Relaxed structures from a DFT study of interstitial O near the interface of Al2O3 on 4H-SiC(0001)

They can include metastable forms and reference structures, such as a clean host or a free molecule. Learned potentials proposed many of the starting structures, and made any amorphous part.

A periodic cell (Al100C150H8O163Si150), relaxed in HSE06:
571
Lattice="10.6706 11.0892 0 -11.5242 11.0892 0 0.2194 0.2714 24.2736" pbc="T T T"
C -3.356 11.884 0.132
C 7.738 11.883 0.114
C -0.78 3.08 0.225
C -3.795 3.745 0.21
C -4.622 6.655 0.238
C 0.43 8.211 0.203
C -5.519 9.627 0.195
C 5.583 9.624 0.176
C -1.209 14.172 0.241
C -4.221 14.83 0.224
C -7.25 15.523 0.185
C 3.832 15.54 0.221
C -5.049 17.74 0.231
C 0.002 19.296 0.214
C 0.047 0.087 0.29
C -7.673 7.519 0.287
C 3.422 7.524 0.292
C -2.428 8.91 0.257
C -8.519 10.476 0.279
C 2.581 10.495 0.256
C -0.384 11.177 0.292
C -6.359 12.604 0.326
C 4.738 12.609 0.328
C -2.856 19.996 0.263
C 2.206 2.332 0.373
C 1.282 5.237 0.366
C -1.645 5.977 0.43
C 1.765 13.429 0.386
C 0.853 16.329 0.39
C -2.073 17.064 0.437
Si -2.502 2.518 0.789
Si -6.368 6.197 0.791
Si 4.728 6.19 0.775
Si -4.21 8.399 0.803
Si 6.883 8.397 0.796
Si -5.047 11.353 0.815
Si 6.047 11.352 0.805
Si -2.927 13.607 0.803
Si 0.45 1.837 0.884
Si -3.373 5.446 0.908
Si 1.695 7.018 0.868
Si -7.184 9.211 0.914
Si 3.913 9.218 0.9
Si -10.232 9.897 0.89
Si 0.87 9.903 0.876
Si -2.106 10.677 0.864
Si 8.989 10.678 0.855
Si 0.019 12.925 0.897
Si -5.926 14.356 0.855
Si 5.17 14.36 0.851
Si -3.803 16.534 0.911
Si 1.27 18.106 0.878
Si 2.626 4.053 1.001
Si -1.189 7.7 0.986
Si -8.043 12.159 0.99
Si 3.05 12.167 0.984
Si 2.189 15.142 1.035
Si -1.618 18.785 0.996
Si -0.398 4.74 1.056
Si -0.828 15.829 1.071
C -2.505 2.519 2.723
C -6.367 6.227 2.722
C 4.729 6.223 2.71
C -4.197 8.437 2.721
C 6.899 8.436 2.716
C -5.061 11.384 2.732
C 6.036 11.384 2.725
C -2.932 13.608 2.733
C 0.484 1.801 2.778
C 2.61 4.023 2.848
C -3.371 5.468 2.793
C 1.743 6.967 2.775
C -1.221 7.705 2.842
C -7.213 9.204 2.786
C 3.885 9.21 2.777
C -10.189 9.923 2.78
C 0.911 9.925 2.772
C -2.082 10.664 2.761
C 9.015 10.666 2.754
C -8.058 12.145 2.833
C 3.038 12.149 2.83
C 0.054 12.889 2.789
C -5.928 14.356 2.758
C 5.17 14.359 2.757
C -3.799 16.557 2.795
C 1.318 18.057 2.783
C -1.648 18.793 2.849
C -0.385 4.739 2.886
C 2.18 15.113 2.872
C -0.813 15.829 2.898
Si -1.235 1.301 3.392
Si -2.107 4.231 3.432
Si -5.084 4.995 3.394
Si 3.039 5.758 3.415
Si -2.941 7.202 3.408
Si -5.917 7.948 3.367
Si 5.178 7.948 3.356
Si -8.916 8.691 3.416
Si 2.182 8.691 3.408
Si -0.801 9.439 3.416
Si -3.787 10.159 3.382
Si 7.309 10.16 3.376
Si -6.759 10.91 3.418
Si 4.338 10.912 3.413
Si -9.775 11.645 3.419
Si 1.324 11.645 3.42
Si -1.663 12.388 3.4
Si -4.638 13.115 3.37
Si 6.46 13.115 3.365
Si -7.619 13.877 3.436
Si 3.481 13.876 3.442
Si -2.536 15.32 3.439
Si -5.514 16.084 3.391
Si 2.614 16.849 3.427
Si -3.371 18.291 3.409
Si -1.232 20.529 3.418
Si 0.904 3.509 3.46
Si 0.055 6.477 3.46
Si 0.474 14.595 3.473
Si -0.371 17.566 3.467
C -1.232 1.3 5.292
C 0.908 3.507 5.334
C -2.094 4.242 5.317
C -5.08 4.995 5.291
C 3.04 5.74 5.307
C 0.054 6.47 5.335
C -2.942 7.208 5.3
C -5.923 7.947 5.275
C 5.173 7.947 5.267
C -8.912 8.685 5.308
C 2.186 8.685 5.302
C -0.8 9.436 5.304
C -3.79 10.16 5.281
C 7.306 10.16 5.277
C -6.774 10.905 5.302
C 4.324 10.906 5.3
C -9.769 11.643 5.306
C 1.33 11.642 5.308
C -1.658 12.387 5.298
C -4.645 13.117 5.277
C 6.453 13.117 5.274
C -7.626 13.865 5.317
C 3.473 13.865 5.323
C 0.481 14.595 5.344
C -2.521 15.331 5.322
C -5.508 16.084 5.287
C 2.615 16.83 5.316
C -0.371 17.559 5.34
C -3.37 18.297 5.299
C -1.229 20.527 5.304
Si 0.476 1.781 5.934
Si 2.617 4.011 5.935
Si -0.381 4.74 5.942
Si -3.371 5.484 5.924
Si -6.348 6.229 5.927
Si 4.747 6.23 5.921
Si 1.762 6.963 5.942
Si -1.233 7.708 5.926
Si -4.221 8.44 5.918
Si 6.874 8.44 5.914
Si -7.201 9.178 5.923
Si 3.896 9.178 5.919
Si 0.908 9.916 5.929
Si -2.087 10.661 5.918
Si 9.008 10.663 5.915
Si -5.067 11.392 5.913
Si 6.03 11.392 5.912
Si -8.058 12.136 5.923
Si 3.041 12.135 5.927
Si 0.05 12.868 5.939
Si -2.948 13.608 5.927
Si 8.149 13.609 5.925
Si -5.915 14.358 5.917
Si 5.185 14.357 5.921
Si 2.192 15.099 5.942
Si -0.808 15.829 5.946
Si -3.8 16.574 5.922
Si 1.335 18.052 5.948
Si -1.661 18.798 5.926
Si 0.479 21.006 5.929
C 0.481 1.778 7.816
C 2.617 4.005 7.819
C -0.38 4.737 7.823
C -3.361 5.489 7.805
C 4.749 6.227 7.809
C 1.76 6.952 7.825
C -1.232 7.708 7.802
C -4.225 8.439 7.805
C 6.871 8.439 7.802
C -7.206 9.178 7.817
C 3.891 9.178 7.814
C 0.912 9.906 7.812
C -2.089 10.66 7.801
C 9.007 10.662 7.799
C -5.076 11.387 7.797
C 6.02 11.387 7.798
C -8.059 12.135 7.804
C 3.04 12.135 7.809
C 0.056 12.866 7.821
C -2.951 13.609 7.814
C 8.145 13.609 7.814
C -5.911 14.361 7.803
C 5.187 14.36 7.808
C 2.192 15.094 7.826
C -0.804 15.826 7.825
C -3.789 16.578 7.802
C 4.324 17.315 7.815
C 1.335 18.04 7.829
C -1.658 18.798 7.801
C 0.484 20.996 7.811
Si -0.814 3.003 8.432
Si -1.657 5.988 8.442
Si 3.466 7.453 8.45
Si 0.475 8.18 8.446
Si -2.519 8.934 8.435
Si 8.577 8.935 8.43
Si -8.486 10.416 8.447
Si 2.613 10.415 8.449
Si -0.372 11.133 8.431
Si -3.382 11.88 8.435
Si 7.714 11.88 8.437
Si -6.346 12.631 8.417
Si 4.752 12.631 8.424
Si -9.331 13.367 8.44
Si 1.768 13.367 8.448
Si -1.239 14.092 8.433
Si -4.21 14.868 8.45
Si -7.195 15.588 8.434
Si 3.904 15.587 8.441
Si -2.084 17.076 8.437
Si -5.064 17.801 8.449
Si 0.05 19.269 8.443
Si -0.8 22.223 8.428
Si 1.329 5.226 8.455
Si -4.636 6.713 8.453
Si -5.499 9.665 8.456
Si 5.598 9.665 8.457
Si 6.887 14.869 8.456
Si 0.905 16.315 8.461
Si 3.041 18.542 8.453
C -0.827 2.986 10.311
C -1.641 6.003 10.313
C -4.631 6.707 10.336
C 3.456 7.446 10.345
C 0.482 8.166 10.337
C -2.525 8.939 10.311
C 8.574 8.938 10.304
C -0.368 11.118 10.312
C -3.404 11.872 10.329
C 7.691 11.871 10.334
C -6.347 12.643 10.287
C 4.751 12.642 10.296
C -9.326 13.371 10.347
C -1.251 14.076 10.31
C -7.194 15.58 10.327
C 3.905 15.579 10.335
C -2.066 17.089 10.304
C -5.058 17.794 10.332
C 3.031 18.535 10.348
C 0.061 19.254 10.332
C -0.795 22.207 10.31
C 1.325 5.205 10.36
C -5.51 9.659 10.363
C 5.587 9.655 10.365
C -8.487 10.427 10.351
C 2.612 10.427 10.353
C 1.773 13.371 10.357
C -4.199 14.888 10.364
C 6.897 14.889 10.372
C 0.902 16.295 10.367
Si 0.475 1.762 10.892
Si 2.626 4.005 10.934
Si -0.413 4.723 10.939
Si 4.764 6.222 10.935
Si -7.218 9.169 10.948
Si 0.909 9.883 10.944
Si -2.097 10.656 10.898
Si 9 10.654 10.897
Si -8.035 12.158 10.947
Si 0.048 12.852 10.895
Si -2.966 13.592 10.888
Si 8.128 13.592 10.895
Si -5.9 14.357 10.909
Si 5.198 14.356 10.922
Si 2.203 15.094 10.947
Si -0.837 15.814 10.938
Si 4.339 17.312 10.94
Si -1.662 18.81 10.934
Si 0.481 20.971 10.941
Si -3.312 5.547 11.032
Si 1.751 6.922 10.954
Si -1.24 7.725 10.952
Si -4.221 8.424 10.994
Si 6.879 8.421 10.989
Si 3.878 9.167 10.954
Si -5.118 11.39 10.968
Si 5.977 11.385 10.978
Si 3.064 12.156 10.957
Si -3.737 16.632 11.021
Si 1.329 18.012 10.961
H 0.505 1.714 12.367
H 4.735 6.194 12.426
H 0.068 12.805 12.37
H 4.31 17.286 12.431
O -0.536 4.645 12.521
O -2.018 10.731 12.532
O 9.082 10.722 12.53
O -0.96 15.74 12.519
O 2.782 4.014 12.615
O 1.828 6.872 12.614
O -1.351 7.899 12.604
O -4.183 8.291 12.591
O 6.93 8.281 12.586
O -7.339 9.262 12.6
O 3.753 9.258 12.606
O 0.892 9.688 12.587
O 5.75 11.443 12.611
O -5.34 11.459 12.601
O 3.207 12.246 12.635
O -7.892 12.251 12.624
O -3.081 13.524 12.55
O 8.008 13.528 12.557
O -5.906 14.28 12.581
O 5.187 14.273 12.596
O 2.366 15.106 12.628
O 1.416 17.967 12.622
O -1.755 18.968 12.582
O 0.461 20.769 12.587
O -3.108 5.718 12.659
O -3.525 16.793 12.65
Al -2.985 7.422 13.549
Al -6.844 10.84 13.469
Al 4.244 10.83 13.481
Al -7.489 13.996 13.531
Al -3.391 18.49 13.524
Al 3.604 13.988 13.557
Al -1.739 4.059 13.658
Al 2.01 8.477 13.655
Al -0.936 9.43 13.675
Al -1.958 12.123 13.742
Al -4.617 13.42 13.725
Al 6.479 13.427 13.743
Al -2.169 15.167 13.656
Al 1.615 19.568 13.656
Al -1.324 20.495 13.655
Al 9.141 12.097 13.752
Al 2.542 5.401 13.919
Al 2.136 16.492 13.933
O -0.77 2.581 14.13
O -1.199 13.692 14.138
O -0.627 11.107 14.41
O 10.476 11.081 14.411
O -3.362 3.751 14.581
O -2.393 8.895 14.612
O -8.363 10.13 14.585
O 2.721 10.134 14.597
O -3.563 12.102 14.59
O 7.532 12.095 14.599
O -6.395 13.016 14.613
O 4.704 13.024 14.645
O -3.794 14.84 14.568
O -2.764 19.927 14.581
O 3.927 4.375 14.713
O 2.857 7.058 14.707
O 0.478 8.766 14.748
O 3.501 15.459 14.744
O 2.476 18.154 14.712
O 0.083 19.846 14.76
Al -10.005 11.006 14.861
Al 1.088 11.023 14.861
O -9.522 12.723 14.908
O 1.583 12.739 14.895
O 0.835 15.623 14.947
O 1.261 4.518 14.95
Al 0.693 2.769 15.065
O -1.331 5.177 15.057
O -5.931 10.447 15.113
O 5.143 10.457 15.143
Al 0.272 13.872 15.065
O -1.77 16.291 15.053
O -3.446 6.805 15.239
O -3.905 17.885 15.224
Al -3.137 5.116 15.711
Al -3.593 16.2 15.708
Al -4.41 11.171 15.77
Al 6.674 11.176 15.78
Al 0.141 5.46 15.97
Al -7.251 9.598 16.044
Al -0.29 16.571 15.955
Al 3.81 9.606 16.069
Al -2.931 8.376 16.221
Al -6.788 12.455 16.227
Al -3.338 19.41 16.159
Al 4.308 12.466 16.266
Al -7.103 15.466 16.4
Al 3.995 15.458 16.437
Al 2.814 7.145 16.462
Al 2.442 18.237 16.47
O -0.177 2.361 16.642
O 0.951 6.88 16.599
Al 0.38 8.621 16.57
O -10.495 10.628 16.612
O 0.584 10.63 16.605
O -0.576 13.469 16.648
O 0.573 17.957 16.607
Al -0.023 19.686 16.586
O -5.319 15.458 16.737
O -6.543 7.994 16.814
O 4.502 7.961 16.788
O -8.761 8.863 16.831
O 2.296 8.866 16.831
O 7.399 9.925 16.783
O 5.78 15.438 16.771
O -3.726 10.005 16.889
O -5.133 12.461 16.872
O 5.979 12.472 16.897
O -7.603 11.097 17.003
O 3.488 11.111 17.05
O -7.474 13.847 17.123
O -1.801 19.482 17.148
O 3.232 5.514 17.242
O -1.372 8.473 17.152
O 3.589 13.843 17.167
O -2.236 5.02 17.323
O -2.701 16.136 17.313
O 2.813 16.615 17.269
Al 0.277 0.913 17.537
Al -0.229 11.977 17.512
O 0.334 4.682 17.624
O -0.135 15.811 17.609
O -3.79 7.436 17.71
Al -4.697 14.029 17.675
Al 6.389 14.037 17.744
Al -1.522 14.655 17.74
O -4.252 18.562 17.735
Al -1.079 3.548 17.769
Al -9.139 10.428 17.831
Al 1.927 10.42 17.886
O -3.022 13.694 18.047
Al 5.554 7.691 18.183
Al -5.451 7.789 18.203
O 8.063 13.696 18.211
O -9.646 12.169 18.343
Al 1.869 5.151 18.404
Al -2.46 6.445 18.36
O 1.342 12.144 18.366
Al 1.391 16.301 18.39
Al -2.908 17.536 18.367
Al 7.215 9.878 18.546
O -1.486 11.25 18.521
O 9.751 11.196 18.551
Al -8.233 13.192 18.576
Al 2.701 13.234 18.579
O 0.196 20.092 18.613
O 0.6 9.101 18.66
Al -3.95 10.318 18.676
O 5.558 9.365 18.879
O -5.534 9.486 18.883
Al -1.189 9.041 18.984
Al -1.539 20.012 18.992
O -0.432 2.618 19.237
O 2.384 3.541 19.197
O 1.828 14.68 19.175
O 2.835 9.928 19.299
O -8.39 9.994 19.338
O -0.984 13.786 19.277
O -1.271 7.217 19.402
O 7.257 11.472 19.398
Al 8.844 12.504 19.379
Al -2.395 12.569 19.396
O -5.372 14.529 19.351
O 5.653 14.602 19.386
O -1.638 18.195 19.4
O 5.314 6.407 19.509
O -5.727 6.488 19.527
O -6.92 12.263 19.476
O 8.305 9.116 19.622
O -2.899 9.294 19.61
O -4.165 11.902 19.554
O 5.919 11.88 19.606
O 1.691 6.408 19.658
Al -6.777 10.453 19.68
Al 4.424 10.602 19.66
O 3.758 12.407 19.748
O 1.279 17.548 19.688
O -2.96 5.502 19.773
O -3.434 16.604 19.78
Al 1.403 19.501 19.837
Al 1.809 8.459 19.851
Al -4.624 5.148 19.962
Al -5.079 16.175 19.96
Al 1.031 2.844 20.132
Al 0.496 13.978 20.14
Al -5.595 13.114 20.448
O -7.669 8.16 20.605
Al 5.241 13.311 20.57
O 3.295 8.046 20.71
Al -1.649 6.296 20.927
Al -2.095 17.34 20.936
O -0.903 9.692 20.963
O -9.999 12.451 21.046
O -1.284 20.762 20.996
Al -6.651 6.912 21.078
Al 4.421 6.863 21.072
O 1.024 12.516 21.057
O 0.689 4.185 21.2
O -1.918 12.235 21.196
O 9.188 12.232 21.194
O 0.231 15.319 21.219
Al 1.525 5.825 21.412
Al -2.587 9.189 21.414
Al 8.542 9.159 21.439
O -6.578 10.342 21.448
O 4.509 10.273 21.432
Al 1.065 16.937 21.439
O 1.363 9.207 21.516
Al 10.733 11.345 21.502
Al -0.375 11.352 21.497
O 0.971 20.141 21.526
O 3.428 5.441 21.614
O -7.098 13.628 21.612
O 2.972 16.62 21.636
O -0.046 6.88 21.715
O -2.803 7.399 21.711
O 3.966 13.799 21.742
O -3.227 18.461 21.736
O -4.64 5.171 21.793
O 5.73 7.843 21.847
O -4.318 13.422 21.793
O 6.761 13.439 21.754
O -5.093 16.213 21.795
O -0.512 17.937 21.755
O -5.348 7.89 21.871
O 7.273 10.34 21.939
O -1.837 4.706 22.019
Al 3.033 9.354 22.048
O -3.832 10.361 21.974
O -2.285 15.773 22.029
Al -8.054 9.336 22.054
Al -8.53 12.527 22.136
Al 2.533 12.586 22.089
Al -3.26 12.029 22.387
Al 7.806 12.031 22.367
Al -3.436 3.96 22.511
Al 0.001 8.566 22.515
Al -5.344 9.604 22.506
Al 5.749 9.573 22.478
Al -3.873 15.033 22.532
Al -0.427 19.622 22.532
Al -4.195 6.794 22.585
Al -7.572 15.139 22.629
Al -4.638 17.854 22.578
Al -0.246 4.225 22.743
Al 3.426 15.241 22.702
Al -0.686 15.327 22.768
O 2.77 11.021 23.031
O -7.543 8.07 23.149
O -1.748 9.146 23.133
O -8.339 10.96 23.052
O -2.167 20.232 23.143
O 2.614 2.81 23.192
O 1.223 5.279 23.226
O 3.543 8.093 23.165
O -11.133 11.438 23.151
O -0.073 11.424 23.153
O 2.119 13.929 23.206
O 0.807 16.366 23.249
H -6.161 12.869 23.506
H 4.926 12.88 23.51
H -1.373 6.296 23.615
H -1.801 17.385 23.623
